Simulation summary

When PtZr₆Sb₂ in P6̄2m, hexagonal is calculated with DFT-r2SCAN, the density is 8.26 g/cm³, the energy above competing phases is -46 meV/atom, the cohesive energy is 5.81 eV/atom and the states at Fermi level is 0.65 per eV per atom. We ran r²SCAN+rVV10 on zinc-blende GaSb in F-43m and found that its density is 5.59 g/cm³ and its cohesive energy is 3.12 eV/atom. Measurements on GaSb (F-43m) find a density of 5.619 g/cm³ (sphalerite) and a cohesive energy of 134 kcal/mol. We ran DFT-r2SCAN on AlMn₂N in P6₃/mmc, hexagonal and found that its shear modulus is 89 GPa and its Young's modulus is 213 GPa. We ran DFT-r2SCAN on Al₃Fe₃Si₂ in P1̄, triclinic and found that its bulk modulus is 149 GPa. When NaGeSbO₅ in C2/c, monoclinic is calculated with r²SCAN+rVV10, the energy of formation is -1.87 eV/atom. We ran r²SCAN+U on MgNiGe2O6 in R3 and found that its bulk modulus is 202 GPa. When UThC₂ in R3̄m, rhombohedral is calculated with DFT-r2SCAN, the energy of formation is -0.36 eV/atom. When a (0 0 1)-oriented surface of K2NiF4-type CoK₂F₄ is calculated with DFT-r2SCAN, the surface energy is 0.23 J/m2.